Relaxed structures from a DFT study of these cases:
- an O vacancy with added H near the interface of amorphous Al2O3 on amorphous SiO2
- an O vacancy near the interface of amorphous Al2O3 on amorphous SiO2

They can include metastable forms and reference structures, such as a clean host or a free molecule. Learned potentials proposed many of the starting structures, and made any amorphous part.

A periodic cell (Al52HO147Si35, charge +2, net moment 1 μB), relaxed in HSE06:
235
Lattice="11 0 0 0 11 0 0 0 24.3453" pbc="T T T"
Al 5.388 0.95 0.136
Al 2.546 2.87 0.107
Al 2.445 8.283 0.09
O 2.895 6.303 0.174
Si 7.216 7.416 0.31
O 1.108 1.915 0.429
Si 8.976 5.134 0.416
O 4.228 8.684 0.381
O 4.079 2.082 0.537
Al 6.035 4.818 0.487
Al 0.878 0.184 0.835
O 2.341 10.199 0.771
Al 10.588 2.793 0.877
O 7.678 4.32 1.038
Al 9.968 7.675 1.149
O 9.515 1.51 1.183
O 6.142 6.514 1.193
O 8.22 8.251 1.338
O 5.164 0.092 1.738
O 2.679 3.744 1.718
O 9.622 5.986 1.691
Al 3.843 9.947 1.658
O 2.018 7.906 1.781
O 5.472 4.01 1.927
Al 2.472 6.212 1.94
Al 4.18 2.917 2.18
O 0.023 3.541 2.428
Al 8.486 1.212 2.492
O 10.729 8.453 2.465
O 0.686 10.865 2.631
Al 7.107 3.987 2.822
O 7.5 10.784 2.79
Al 7.572 9.049 2.896
Al 1.422 9.186 2.901
Al 5.561 6.641 2.953
O 7.063 2.183 3.118
Al 10.344 5.089 3.09
O 1.244 5.543 3.074
Al 1.624 3.723 3.183
O 3.808 6.361 3.153
O 6.102 8.241 3.217
Al 5.887 0.738 3.278
O 3.188 9.694 3.293
O 8.772 4.168 3.478
O 4.399 1.875 3.594
Al 0.264 0.968 3.923
O 9.586 1.505 3.879
O 6.371 5.33 3.863
O 1.557 2.125 4.073
Al 10.356 8.018 4.105
O 8.794 8.813 4.183
O 3.035 4.007 4.29
O 9.987 6.354 4.356
Al 3.128 5.704 4.719
O 0.934 8.643 4.675
O 5.523 10.666 4.7
Al 9.063 2.968 4.806
Al 3.168 2.225 4.95
Al 3.892 9.986 4.89
H 8.527 9.464 4.968
O 10.399 3.964 5.412
O 0.059 0.227 5.552
O 2.941 0.365 5.582
Al 9.03 5.526 5.587
Al 6.36 5.298 5.709
O 7.788 4.112 5.768
O 4.57 5.717 5.838
O 1.968 6.367 5.939
O 7.604 6.656 5.865
O 3.643 8.493 5.883
O 8.184 10.279 5.96
Al 1.874 8.144 6.159
Al 6.508 10.802 6.192
Al 9.452 0.393 6.319
O 8.777 1.985 6.288
Al 1.505 0.141 6.582
O 3.317 2.942 6.604
O 6.234 1.381 6.745
Al 7.248 2.756 6.976
Al 7.248 7.919 7.034
Al 10.717 4.13 7.121
O 6.074 9.285 7.063
O 5.87 4.085 7.219
Al 4.157 4.452 7.172
O 9.81 5.66 7.164
Al 4.348 7.48 7.381
O 1.541 9.576 7.402
O 1.361 4.312 7.636
O 1.237 1.483 7.688
O 6.039 6.905 7.848
O 9.834 0.108 8.04
Al 1.73 6.028 8.026
O 8.665 8.213 8.142
Al 2.345 2.865 8.189
O 3.569 5.981 8.156
O 10.041 3.116 8.446
Al 9.534 6.69 8.625
O 3.954 8.795 8.566
Al 10.77 1.508 8.71
O 7.432 3.008 8.774
O 0.262 6.812 8.808
Al 5.622 9.596 8.847
O 3.908 3.626 8.886
Al 8.844 9.863 8.943
Al 2.323 9.294 9.027
O 7.241 10.508 9.029
Al 5.741 3.545 9.163
O 8.257 5.595 9.225
O 4.998 0.135 9.527
Al 8.78 3.865 9.581
Al 6.674 6.488 9.586
O 1.68 2.653 9.876
O 5.566 5.133 9.92
O 1.876 5.411 9.933
O 6.096 8.254 9.945
Al 3.736 5.219 10.112
O 2.402 10.758 10.05
Al 6.649 0.724 10.247
O 10.935 0.909 10.35
O 1.827 8.107 10.47
Al 0.609 6.676 10.577
O 9.469 9.832 10.567
O 5.855 2.451 10.683
O 8.321 1.184 10.777
Al 1.658 1.205 10.937
O 10.142 4.129 10.855
O 9.868 7.117 10.855
Al 4.08 10.804 10.989
Al 1.34 3.981 11.115
Si 9.608 0.307 11.174
O 4.068 6.745 11.243
O 7.211 6.771 11.371
O 7.804 3.852 11.55
O 3.174 4.075 11.551
Si 2.989 7.927 11.627
Al 5.64 7.859 11.604
O 4.029 9.142 11.608
O 5.885 10.988 11.761
Si 8.7 7.036 12.016
O 3.146 0.901 12.063
Si 6.433 3.105 12.088
Si 9.258 4.258 12.247
O 0.937 5.575 12.151
O 0.956 2.425 12.266
O 10.105 0.58 12.696
O 5.395 4.13 12.808
O 9.096 5.706 12.881
O 2.228 7.633 13.008
O 8.575 8.27 13.048
O 6.807 1.946 13.149
Si 3.78 4.06 13.068
O 5.943 8.284 13.223
Si 6.255 0.415 13.299
Si 10.742 1.958 13.302
O 9.696 3.187 13.335
Si 1.694 6.167 13.503
Si 3.421 1.117 13.693
O 3.002 5.255 13.846
O 3.45 2.715 13.899
Si 7.285 8.748 13.951
O 7.292 10.4 13.982
O 4.838 0.462 14.074
O 2.282 0.331 14.487
O 0.635 6.326 14.671
O 0.155 1.696 14.817
O 7.367 8.104 15.409
Si 1.143 0.676 15.599
O 0.39 10.367 16.099
Si 0.024 6.535 16.164
O 9.816 5.495 16.436
O 10.457 8.031 16.387
O 1.84 1.391 16.826
Si 6.989 7.988 16.975
O 1.233 6.278 17.177
O 5.509 7.373 17.206
Si 10.797 9.371 17.23
O 7.121 9.527 17.525
O 7.894 6.827 17.64
O 8.247 1.27 17.663
O 1.755 3.772 17.689
Si 8.895 5.573 17.782
O 3.291 8.343 17.907
O 8.224 4.086 17.965
O 9.55 10.045 17.982
Si 1.916 2.256 18.168
Si 1.96 5.28 18.202
O 3.521 5.714 18.158
Si 4.315 7.135 18.247
Si 8.088 10.688 18.172
O 0.812 9.01 18.417
Si 8.078 2.606 18.637
O 3.36 2.048 18.865
O 9.843 6.037 19.008
Si 2.306 9.035 18.975
O 2.725 10.555 19.197
O 0.812 1.726 19.252
O 6.604 2.362 19.291
O 1.252 5.334 19.664
O 7.483 10.896 19.675
O 4.786 7.225 19.813
Si 3.424 0.809 19.907
O 9.14 2.542 19.879
O 4.936 0.432 20.191
Si 6.427 1.021 20.203
Si 10.805 5.763 20.276
O 2.46 8.201 20.355
Si 0.881 1.362 20.849
Si 3.751 7.503 21.034
O 2.477 1.201 21.191
O 9.944 4.724 21.158
Si 9.681 3.163 21.282
O 0.11 6.923 21.318
O 0.085 0.054 21.35
O 6.644 1.4 21.733
O 0.136 2.544 21.655
O 3.35 6.185 21.873
O 4.465 8.507 22.078
O 9.955 8.957 22.221
O 8.619 2.872 22.474
Si 0.102 7.871 22.601
Si 10.166 10.506 22.585
O 8.754 0.267 22.721
Si 7.777 1.536 22.856
O 1.587 8.394 22.968
O 2.556 4.025 23.219
Si 3.451 5.351 23.243
Si 5.113 9.127 23.378
O 5.106 10.698 23.362
O 5 4.958 23.52
O 6.565 8.439 23.644
O 8.108 6.266 23.918
O 10.62 7.218 24.011
O 10.843 10.492 24.04
O 6.943 1.663 24.245
O 10.093 4.153 24.256

A periodic cell (Al52HO147Si35, net moment 1 μB), relaxed in HSE06:
235
Lattice="11 0 0 0 11 0 0 0 24.3453" pbc="T T T"
Al 5.343 0.987 0.133
Al 2.51 2.891 0.129
Al 2.371 8.389 0.057
O 2.845 6.332 0.185
Si 7.137 7.409 0.249
O 1.055 1.933 0.36
Si 8.898 5.138 0.425
O 4.177 8.687 0.356
O 4.084 2.161 0.532
Al 5.991 4.814 0.593
O 2.367 10.27 0.604
Al 0.871 0.196 0.756
Al 10.527 2.796 0.827
O 9.452 1.525 1.163
O 7.643 4.345 1.156
O 6.078 6.538 1.171
Al 9.863 7.723 1.232
O 8.11 8.289 1.253
Al 3.819 9.991 1.611
O 5.131 0.157 1.726
O 2.616 3.712 1.731
O 9.55 6.002 1.669
O 1.868 7.985 1.721
Al 2.381 6.296 1.922
O 5.43 4.118 2.091
Al 4.143 2.981 2.208
O 10.927 3.534 2.377
Al 8.484 1.274 2.527
O 0.622 10.861 2.512
O 10.531 8.53 2.58
Al 7.412 9.104 2.803
O 7.485 10.843 2.76
Al 5.455 6.762 2.901
O 5.827 8.444 2.95
Al 1.27 9.185 2.92
Al 7.123 4.101 3.002
Al 10.336 5.114 3.028
O 1.192 5.525 2.968
O 7.067 2.266 3.085
O 3.717 6.412 3.12
Al 5.901 0.851 3.241
Al 1.522 3.687 3.184
O 3.061 9.861 3.189
O 4.405 1.954 3.606
O 8.783 4.269 3.734
Al 0.292 0.909 3.883
O 9.579 1.418 3.929
O 1.615 2.032 3.932
O 6.413 5.617 3.919
O 8.391 8.471 4.102
O 2.89 4.027 4.305
O 10.08 6.317 4.277
Al 10.181 8.04 4.285
O 0.913 8.623 4.596
Al 3.06 5.718 4.697
Al 3.83 10.29 4.707
O 5.528 10.831 4.672
Al 3.169 2.344 4.981
Al 9.359 2.682 5.175
O 10.845 3.608 5.294
O 0.178 0.005 5.438
Al 9.11 5.305 5.373
O 2.973 0.571 5.586
O 3.511 8.83 5.646
O 4.415 5.704 5.772
Al 6.206 5.964 5.761
Al 7.791 8.273 5.775
O 1.933 6.47 5.866
O 7.967 6.491 6.002
H 9.797 8.343 6.046
O 8.32 3.81 6.068
O 6.044 7.769 6.145
Al 1.848 8.271 6.084
O 7.994 10.104 6.088
Al 6.459 0.069 6.213
Al 9.58 10.88 6.313
Al 1.551 0.239 6.569
O 9.482 1.587 6.607
O 6.563 1.71 6.568
O 3.503 3.016 6.672
O 10.247 5.585 6.745
Al 4.664 8.541 6.925
Al 0 4.037 6.986
O 6.089 4.639 7.042
Al 7.106 3.208 7.149
O 5.595 10.008 7.243
Al 4.327 4.595 7.256
O 1.636 9.681 7.372
O 1.219 1.606 7.624
O 1.552 4.374 7.672
Al 1.887 6.144 7.706
Al 9.773 6.723 7.925
O 9.975 10.696 8.03
Al 2.485 2.922 8.235
Al 10.501 1.477 8.292
O 3.571 5.924 8.303
O 10.134 3.25 8.371
O 8.755 8.132 8.444
O 0.384 6.835 8.614
O 4.011 8.833 8.576
O 8.607 5.703 8.845
O 7.334 3.295 8.957
O 4.239 3.67 8.977
Al 2.385 9.375 8.989
Al 5.668 9.662 9.001
Al 8.905 9.784 9.089
O 7.291 10.421 9.279
Al 8.932 4.042 9.391
Al 7.694 7.084 9.451
O 5.041 0.175 9.727
O 6.202 7.981 9.661
O 1.944 2.746 9.929
Al 5.808 3.673 9.851
O 2.405 10.849 9.984
O 10.834 1.091 10.098
Al 3.725 5.381 10.101
O 1.846 5.447 10.281
Al 0.735 6.829 10.348
O 1.899 8.21 10.328
O 5.631 5.324 10.395
Al 6.655 0.67 10.511
O 9.561 9.894 10.675
Al 1.582 1.25 10.783
O 8.298 1.237 10.852
O 9.734 4.171 10.916
Si 9.661 0.429 11.104
O 5.922 2.433 11.127
O 4.023 6.892 11.133
Al 3.999 10.83 11.103
O 7.787 6.803 11.167
O 10.345 7.248 11.242
Al 1.599 3.945 11.319
Al 5.854 6.994 11.259
Si 2.94 7.994 11.631
O 3.38 4.11 11.736
O 3.686 9.337 11.907
O 5.832 10.907 11.933
O 3.093 0.993 12.072
O 0.945 2.348 12.172
Si 9.068 7.081 12.183
O 7.576 3.999 12.287
Si 9.16 4.289 12.42
O 10.186 0.602 12.621
Si 6.434 2.96 12.633
O 0.926 4.917 12.644
O 2.01 7.347 12.768
O 6.023 7.763 12.827
O 9.251 5.75 13.079
O 8.598 8.262 13.175
Si 10.775 1.972 13.269
Si 3.722 4.005 13.332
O 9.731 3.167 13.396
O 5.323 3.832 13.417
Si 6.106 0.235 13.492
O 6.884 1.671 13.502
Si 1.664 5.965 13.587
Si 3.25 1.096 13.704
Si 7.097 8.414 13.822
O 3.106 2.671 14.042
O 3.089 5.299 14.082
O 6.899 10.014 14.137
O 4.671 0.503 14.177
O 2.157 0.183 14.452
O 0.131 1.666 14.802
O 0.698 6.411 14.782
O 7.056 7.718 15.278
Si 1.063 0.605 15.568
O 0.267 10.342 16.134
Si 10.989 6.514 16.208
O 9.807 5.429 16.444
O 10.343 7.981 16.442
O 1.8 1.324 16.786
Si 6.87 7.824 16.868
O 1.139 6.276 17.304
O 5.403 7.264 17.253
Si 10.695 9.33 17.25
O 7.09 9.397 17.323
O 8.146 1.175 17.592
O 7.802 6.711 17.58
O 1.688 3.736 17.683
Si 8.845 5.503 17.754
O 8.193 3.999 17.936
O 3.204 8.289 17.919
O 9.451 9.98 18.026
Si 1.853 2.205 18.11
Si 7.965 10.578 18.068
Si 1.859 5.225 18.267
O 3.42 5.662 18.282
Si 4.218 7.082 18.297
O 0.718 8.979 18.435
Si 8.009 2.509 18.573
O 3.288 1.989 18.828
O 9.749 6.024 19
Si 2.211 8.975 18.982
O 0.742 1.678 19.191
O 6.528 2.281 19.222
O 2.643 10.49 19.22
O 7.292 10.763 19.543
O 1.121 5.222 19.719
O 9.056 2.423 19.83
O 4.718 7.239 19.847
Si 3.329 0.768 19.89
Si 6.337 0.942 20.134
O 4.833 0.4 20.198
Si 10.675 5.711 20.288
O 2.347 8.114 20.348
Si 0.795 1.354 20.793
O 9.744 4.671 21.091
Si 3.67 7.505 21.059
O 2.382 1.187 21.162
Si 9.584 3.102 21.215
O 10.97 0.066 21.285
O 10.986 6.816 21.391
O 6.625 1.312 21.65
O 0.073 2.565 21.571
O 3.369 6.182 21.919
O 4.319 8.6 22.052
O 9.908 8.941 22.151
O 8.566 2.797 22.427
Si 10.104 10.484 22.541
Si 0.009 7.844 22.619
O 8.671 0.196 22.723
Si 7.711 1.481 22.812
O 1.51 8.345 22.932
O 2.5 4.046 23.233
Si 3.418 5.354 23.3
Si 5.045 9.138 23.354
O 5.094 10.71 23.372
O 6.47 8.376 23.532
O 4.948 4.912 23.618
O 8.01 6.22 23.891
O 10.83 10.502 23.963
O 10.5 7.314 24.062
O 6.879 1.697 24.176
O 9.989 4.155 24.215

A periodic cell (Al52HO147Si35, charge -1), relaxed in HSE06:
235
Lattice="11 0 0 0 11 0 0 0 24.3453" pbc="T T T"
Al 5.311 0.997 0.138
Al 2.476 2.905 0.132
Al 2.343 8.44 0.066
O 2.802 6.342 0.195
Si 7.119 7.445 0.227
O 4.155 8.694 0.325
O 1.016 1.947 0.35
Si 8.868 5.17 0.433
O 4.061 2.19 0.52
Al 5.947 4.851 0.586
O 2.381 10.295 0.611
Al 0.873 0.205 0.753
Al 10.489 2.82 0.829
O 9.398 1.557 1.147
O 7.6 4.376 1.137
O 6.049 6.577 1.135
O 8.084 8.331 1.23
Al 9.836 7.742 1.262
O 5.099 0.176 1.728
O 2.571 3.72 1.726
O 9.498 6.026 1.69
O 1.837 8.03 1.722
Al 3.83 9.958 1.654
Al 2.331 6.336 1.926
O 5.384 4.164 2.08
Al 4.109 3.018 2.203
O 10.884 3.564 2.374
Al 8.436 1.333 2.527
O 0.611 10.887 2.501
O 10.498 8.573 2.594
O 5.741 8.516 2.849
Al 7.352 9.156 2.773
O 7.446 10.894 2.758
O 1.139 5.557 2.949
Al 5.405 6.812 2.866
Al 7.087 4.154 3.001
Al 1.246 9.202 2.966
O 7.01 2.313 3.07
Al 10.287 5.138 3.061
O 3.675 6.449 3.098
Al 1.48 3.728 3.184
O 3.04 9.858 3.219
Al 5.855 0.884 3.258
O 4.369 1.99 3.593
O 8.742 4.279 3.749
Al 0.245 0.947 3.854
O 9.552 1.508 3.904
O 1.553 2.083 3.943
O 6.408 5.697 3.853
O 8.314 8.51 4.061
O 2.85 4.062 4.291
O 10.036 6.372 4.278
Al 10.134 8.1 4.306
O 0.883 8.628 4.625
Al 3.02 5.761 4.706
O 5.481 10.854 4.686
Al 3.79 10.275 4.759
Al 3.142 2.377 4.962
Al 9.351 2.788 5.157
O 10.803 3.788 5.301
O 0.12 0.045 5.386
Al 9.123 5.391 5.442
O 2.941 0.613 5.555
O 4.442 5.685 5.665
Al 6.197 6.027 5.72
O 3.477 8.834 5.715
Al 7.748 8.332 5.752
O 1.948 6.494 5.89
O 7.925 6.559 5.943
H 9.716 8.519 5.977
O 8.349 3.887 6.122
O 7.926 10.158 6.079
Al 6.394 0.107 6.249
O 6.004 7.829 6.168
Al 1.785 8.258 6.181
Al 9.531 10.914 6.277
Al 1.501 0.29 6.516
O 6.544 1.762 6.533
O 9.468 1.643 6.557
O 3.537 3.042 6.652
O 10.244 5.766 6.803
Al 0.029 4.214 7.004
O 6.112 4.692 6.978
Al 4.618 8.553 7.011
Al 7.091 3.255 7.142
Al 4.364 4.645 7.189
O 1.57 9.759 7.291
O 5.513 10.071 7.303
O 1.176 1.7 7.522
O 1.619 4.467 7.647
Al 1.921 6.287 7.917
O 9.934 10.761 7.991
Al 2.462 2.965 8.131
Al 10.456 1.565 8.19
O 3.766 6.087 8.155
Al 9.821 6.687 8.178
O 10.137 3.351 8.352
O 8.81 8.137 8.532
O 3.992 8.881 8.681
O 7.295 3.294 8.948
O 8.508 5.7 8.877
Al 2.204 9.037 8.855
O 4.342 3.812 8.97
O 0.286 6.458 9.018
Al 5.653 9.694 9.072
Al 8.9 9.831 9.073
O 7.282 10.479 9.206
Al 8.881 4.039 9.403
Al 7.672 7.11 9.494
O 6.208 8.028 9.723
O 2.093 2.669 9.832
O 2.193 10.688 9.846
Al 5.843 3.668 9.941
Al 3.972 5.55 9.881
O 5.064 0.149 9.971
O 10.835 1.199 9.992
O 2.192 5.375 10.105
O 5.791 5.371 10.407
O 1.919 8.041 10.539
Al 6.757 0.655 10.552
O 8.36 1.43 10.635
Al 1.514 1.233 10.657
Al 0.808 6.571 10.701
O 9.552 10.023 10.652
Al 3.651 10.692 10.851
Si 9.657 0.571 11.001
O 9.548 4.222 10.976
Al 1.869 3.938 11.166
O 4.143 6.865 11.184
O 7.849 6.93 11.225
O 5.973 2.44 11.264
Al 5.947 7.041 11.363
O 10.437 7.385 11.439
Si 3.064 7.958 11.72
O 3.472 3.902 11.864
O 3.822 9.327 11.858
O 2.86 0.831 11.958
O 0.971 2.532 12.043
O 6.65 10.671 11.968
O 1.058 5.328 12.215
Si 9.114 7.185 12.274
O 10.192 0.789 12.51
Si 9.094 4.357 12.509
O 7.531 4.013 12.598
Si 6.419 2.91 12.817
O 6.057 7.714 12.974
O 9.235 5.821 13.139
O 2.367 7.402 13.074
Si 10.863 2.105 13.176
O 8.616 8.327 13.302
Si 6.307 0.11 13.444
Si 3.686 3.78 13.443
O 9.888 3.332 13.456
Si 3.243 0.863 13.562
Si 1.726 5.988 13.56
O 4.722 0.313 13.725
O 6.916 1.62 13.656
O 5.281 3.702 13.654
Si 7.122 8.392 13.964
O 3.102 2.392 14.06
O 2.884 5.004 14.157
O 6.84 9.945 14.413
O 2.24 10.955 14.446
O 0.319 1.656 14.649
O 0.627 6.279 14.691
O 7.136 7.615 15.387
Si 1.13 0.54 15.472
O 0.202 10.374 16.061
Si 10.986 6.452 16.15
O 9.763 5.429 16.442
O 10.421 7.951 16.382
O 1.854 1.247 16.714
Si 6.868 7.755 16.953
O 1.141 6.162 17.233
Si 10.7 9.325 17.177
O 5.401 7.156 17.283
O 7.034 9.333 17.419
O 8.154 1.123 17.595
O 1.6 3.632 17.697
O 7.802 6.678 17.718
Si 8.858 5.472 17.79
O 8.226 3.958 17.945
O 3.143 8.113 17.858
O 9.429 9.903 17.967
Si 1.838 2.093 18.061
Si 7.957 10.527 18.081
Si 1.837 5.129 18.238
O 3.412 5.52 18.249
Si 4.188 6.953 18.287
O 0.743 9.038 18.366
Si 8.031 2.465 18.568
O 3.265 1.944 18.817
Si 2.235 8.928 18.9
O 9.793 5.971 19.021
O 2.83 10.399 19.042
O 0.732 1.479 19.104
O 6.544 2.261 19.206
O 7.325 10.752 19.572
O 1.147 5.198 19.713
Si 3.357 0.684 19.83
O 9.076 2.371 19.827
O 4.646 7.163 19.841
Si 6.366 0.94 20.147
O 4.861 0.414 20.226
Si 10.705 5.657 20.317
O 2.318 8.146 20.319
Si 0.776 1.231 20.721
O 2.347 0.972 21.086
O 9.769 4.605 21.105
Si 3.62 7.512 21.053
Si 9.651 3.027 21.204
O 10.841 0.046 21.266
O 0.179 2.537 21.447
O 0.006 6.751 21.438
O 6.674 1.355 21.643
O 3.299 6.21 21.933
O 4.312 8.617 22.007
O 9.901 8.884 22.167
O 8.722 2.645 22.462
Si 0.016 7.809 22.647
Si 10.053 10.432 22.559
O 8.585 0.06 22.788
Si 7.73 1.423 22.845
O 1.509 8.354 22.924
O 2.467 4.056 23.23
Si 3.372 5.374 23.31
Si 5.019 9.157 23.326
O 5.078 10.73 23.352
O 6.449 8.399 23.498
O 4.911 4.942 23.601
O 8.009 6.261 23.879
O 10.839 10.51 23.945
O 10.524 7.319 24.108
O 6.858 1.694 24.172
O 9.958 4.189 24.219

A periodic cell (Al52O147Si35, charge +2), relaxed in r2SCAN:
234
Lattice="11 0 0 0 11 0 0 0 24.3453" pbc="T T T"
Al 2.472 8.216 0.111
Al 5.394 1.006 0.163
Al 2.562 2.938 0.162
O 2.959 6.296 0.196
Si 7.191 7.483 0.405
O 4.23 8.713 0.379
O 1.13 1.979 0.481
Si 8.977 5.184 0.481
O 4.093 2.15 0.591
Al 6.081 4.891 0.584
Al 0.877 0.233 0.841
O 2.302 10.179 0.83
Al 10.592 2.856 0.891
Al 9.941 7.738 1.145
O 9.5 1.576 1.153
O 7.711 4.366 1.172
O 6.127 6.583 1.313
O 8.21 8.312 1.403
Al 3.863 9.991 1.636
O 9.659 6.044 1.733
O 5.169 0.15 1.759
O 2.702 3.84 1.794
O 2.06 7.849 1.797
O 5.486 4.088 2.025
Al 2.548 6.168 1.986
Al 4.208 2.973 2.228
O 0.043 3.646 2.43
O 10.784 8.498 2.403
Al 8.484 1.257 2.476
O 0.673 10.903 2.621
Al 1.451 9.221 2.799
O 7.483 10.849 2.821
Al 7.105 4.077 2.966
Al 10.387 5.168 3.135
Al 5.585 6.695 3.107
Al 7.633 9.109 3.074
O 7.095 2.259 3.195
O 3.831 6.382 3.241
Al 5.91 0.781 3.314
Al 1.617 3.728 3.273
O 1.353 5.578 3.251
O 3.215 9.716 3.256
O 6.133 8.296 3.375
O 4.403 1.915 3.635
O 8.785 4.314 3.638
O 9.617 1.564 3.816
Al 0.245 0.947 3.944
O 6.351 5.368 4.045
O 1.564 2.091 4.075
Al 10.343 8.106 4.06
O 8.879 8.911 4.226
O 2.983 4.016 4.446
O 10.135 6.406 4.405
O 0.973 8.698 4.584
O 5.511 10.723 4.741
Al 9.059 2.942 4.832
Al 3.019 5.747 4.753
Al 3.902 9.977 4.848
Al 3.155 2.183 4.983
O 10.493 3.803 5.395
Al 9.063 5.556 5.532
O 10.979 0.163 5.559
O 2.884 0.289 5.586
O 7.756 6.76 5.795
O 3.609 8.465 5.791
O 7.859 4.146 5.931
O 4.468 5.807 5.916
Al 6.409 5.468 5.963
Al 1.859 8.231 6.015
O 8.616 1.8 6.164
O 1.889 6.484 6.185
Al 9.323 0.192 6.287
O 8.005 10.033 6.3
Al 6.382 10.784 6.303
Al 1.439 0.043 6.574
O 3.341 2.823 6.647
Al 7.453 8.219 6.772
O 6.127 1.357 6.894
Al 7.207 2.718 6.957
O 5.866 9.194 7.046
Al 10.732 4.05 7.078
O 9.931 5.629 7.111
O 5.819 4.067 7.206
Al 4.103 4.409 7.151
Al 4.439 7.429 7.24
O 1.49 9.418 7.383
O 1.386 4.191 7.598
O 6.156 6.792 7.6
O 1.238 1.359 7.716
O 9.791 0.043 8.023
Al 1.705 5.879 8.008
O 8.696 8.185 8.146
Al 2.36 2.748 8.204
O 3.518 6.006 8.191
O 10.022 3.035 8.377
Al 9.609 6.683 8.548
O 3.833 8.676 8.49
Al 10.729 1.425 8.674
O 0.387 6.912 8.695
O 7.418 2.976 8.75
Al 5.514 9.51 8.817
O 3.881 3.617 8.885
Al 8.795 9.815 8.941
O 7.16 10.4 9.037
Al 5.724 3.516 9.125
O 8.322 5.545 9.117
Al 2.284 9.266 9.056
Al 6.722 6.443 9.387
O 4.912 0.066 9.486
Al 8.787 3.828 9.511
O 5.583 5.131 9.841
O 5.989 8.107 9.803
O 1.676 2.596 9.879
O 1.813 5.338 9.889
Al 3.731 5.202 10.06
O 2.342 10.721 10.052
Al 6.589 0.677 10.19
O 10.882 0.884 10.341
Al 0.644 6.653 10.518
O 1.835 8.068 10.471
O 5.815 2.419 10.642
O 9.426 9.793 10.572
O 8.263 1.137 10.738
O 9.905 7.069 10.728
O 10.145 4.066 10.809
Al 1.607 1.166 10.947
Al 4.048 10.773 10.989
Al 1.316 3.94 11.099
Si 9.554 0.278 11.165
O 4.051 6.68 11.238
O 7.271 6.755 11.221
O 7.788 3.823 11.505
O 3.155 4.053 11.52
Al 5.669 7.721 11.503
Si 3.002 7.889 11.633
O 4.032 9.103 11.56
O 5.835 10.97 11.717
Si 8.734 7.013 11.908
Si 6.414 3.075 12.043
O 3.104 0.857 12.062
O 0.939 5.571 12.121
Si 9.245 4.222 12.194
O 0.927 2.393 12.269
O 10.049 0.562 12.689
O 5.388 4.12 12.758
O 9.12 5.692 12.789
Si 3.771 4.04 13.033
O 2.24 7.62 13.017
O 8.605 8.233 12.962
O 6.783 1.916 13.11
O 5.977 8.195 13.113
Si 6.233 0.382 13.253
Si 10.702 1.933 13.302
O 9.666 3.173 13.314
Si 1.684 6.149 13.488
Si 3.406 1.091 13.688
O 2.989 5.226 13.827
O 3.461 2.692 13.872
Si 7.3 8.696 13.863
O 7.283 10.35 13.892
O 4.824 0.416 14.049
O 2.267 0.33 14.505
O 0.62 6.318 14.653
O 0.114 1.668 14.818
O 7.371 8.085 15.34
Si 1.125 0.677 15.616
O 0.398 10.36 16.135
Si 0.031 6.538 16.157
O 9.842 5.476 16.437
O 10.443 8.028 16.389
O 1.814 1.424 16.83
Si 7.012 7.999 16.919
O 1.26 6.313 17.157
O 5.522 7.41 17.174
Si 10.8 9.353 17.258
O 7.158 9.543 17.462
O 7.908 6.832 17.593
O 8.282 1.275 17.68
O 1.809 3.815 17.666
Si 8.911 5.581 17.778
O 3.323 8.404 17.924
O 8.241 4.094 17.987
O 9.568 10.034 18.029
Si 1.929 2.3 18.165
Si 1.987 5.322 18.194
O 3.545 5.768 18.166
Si 4.347 7.187 18.243
Si 8.103 10.688 18.174
O 0.817 8.96 18.437
Si 8.093 2.61 18.656
O 3.373 2.05 18.853
O 9.856 6.076 18.997
Si 2.309 9.043 19.003
O 2.67 10.579 19.239
O 0.815 1.825 19.265
O 6.609 2.357 19.291
O 1.267 5.361 19.653
O 7.465 10.879 19.668
O 4.839 7.272 19.806
Si 3.417 0.827 19.92
O 9.143 2.544 19.911
O 4.928 0.43 20.2
Si 6.423 1.018 20.21
Si 10.818 5.794 20.267
O 2.488 8.193 20.372
Si 0.883 1.421 20.854
Si 3.806 7.528 21.039
O 9.952 4.753 21.146
O 2.48 1.257 21.203
O 0.08 0.093 21.29
Si 9.68 3.196 21.306
O 0.123 6.954 21.31
O 6.644 1.41 21.74
O 0.132 2.574 21.704
O 3.446 6.203 21.892
O 4.5 8.563 22.069
O 9.978 9.003 22.204
O 8.601 2.928 22.49
Si 10.182 10.558 22.55
Si 0.098 7.893 22.603
O 8.763 0.312 22.703
Si 7.779 1.576 22.863
O 1.594 8.371 23.002
O 2.612 4.047 23.232
Si 3.531 5.36 23.261
Si 5.122 9.174 23.389
O 5.081 10.751 23.393
O 5.073 4.969 23.582
O 6.566 8.485 23.693
O 8.045 6.289 24.009
O 10.553 7.245 23.993
O 10.885 10.581 23.99
O 6.952 1.706 24.26
O 10.083 4.213 24.268
